DFT results

Bi2Te3, sheet by PBE => mean in-plane Young's modulus of the sheet 50.32 N/m
ordered Hf0.25Zr0.75S2 (No. 215) by PBE0@PBE => theoretical smallest direct gap 2.788 eV
ReS4V (No. 187) by PBEsol (remark: doubtful: it includes the strain energy of another functional's geometry) => energy of formation -0.7 eV per atom
MgS (No. 186), -2% (0001) biaxial strain by PBEsol => strain normal to the (0001) plane 1.723 %
CdMnTe2 (No. 8) by PBEsol => largest spin moment on one atom 4.115 μB
ferroelectric LiNbO3 (R3c), -1% uniaxial strain along [1-100] by HSE06@PBE => theoretical band gap 5.5 eV [lab value: unstrained LiNbO3 (R3c): band gap 4.0 eV (approximate value)]
C, sheet, -1% uniaxial strain in its plane, at right angles to a shortest lattice vector by PBE (remark: doubtful: the k-mesh, or the interpolation on it, may be too coarse) => energy relative to the unstrained cell 2.179 meV/atom, uniaxial stress, positive in tension -3.036 N/m
Al8CsY (No. 12) by LDA => mean distance from the Cs site to its 22 nearest neighbours 3.718 Å
ordered Si0.5Ge0.5 (No. 12), (100) biaxial strain, ε∥ = +1.5%, ε⊥ = 0 by Tersoff (force field) => energy relative to the unstrained cell 6.190 meV/atom, mean in-plane stress, positive in tension 3.003 GPa
BiF4K (No. 65) by SevenNet-l3i5 (machine-learned potential) => energy of formation -2.6 eV per atom
O4SnTi (No. 115) by r²SCAN (remark: doubtful: it includes the strain energy of another functional's geometry) => energy of formation -2.5 eV per atom
I4MnPb (No. 166), +1% (0001) biaxial strain by PBE+D3(BJ) => largest spin moment on one atom 4.482 μB, energy relative to the unstrained cell 0.923 meV/atom, mean in-plane stress, positive in tension 0.399 GPa